H-capped Si(100)-(2×1) dimer surface, one H per dimer atom, after I substitution of 6.8 H per square nanometre, removal of one surface atom as SiI(g), 1.18 nm² slab cell by r2SCAN+rVV10 (remark: not checked against measurements; an upper bound) -> lowest removal energy found among the sites, with any ligands supplied by the surface 5.55 eV
O-covered Al(111) at a coverage of 7.3 O atoms/nm², starting from the clean surface, removal of one surface atom as AlO(g), 0.83 nm² slab cell by RPBE//r2SCAN+rVV10 (remark: not checked against measurements; an upper bound) -> lowest removal energy found among the sites, with any ligands supplied by the surface 5.51 eV
Cl-covered Cu(111) at a coverage of 9.1 Cl atoms/nm², starting from the clean surface, removal of one surface atom as CuCl2(g), 0.66 nm² slab cell by RPBE//r2SCAN+rVV10 (remark: not checked against measurements; an upper bound) -> lowest removal energy found among the sites, with any ligands supplied by the surface -0.26 eV
Si0.5Ge0.5(100)-(2×1), with one H on each dimer atom, after adsorbing 4.9 HF per nm², removal of one surface atom as GeF4(g), 1.23 nm² slab cell by HSE06//r2SCAN+rVV10 (remark: not checked against measurements; a rebuilt layer, which a real surface needn't reach; an upper bound; one random arrangement of the alloy) -> lowest removal energy found among the sites, with any ligands supplied by the surface 4.55 eV